formula; space group; functional; lowest optical phonon at the zone centre (negative if imaginary) [cm⁻¹]
wurtzite HgTe; P63mc; Stillinger-Weber (force field); 37.86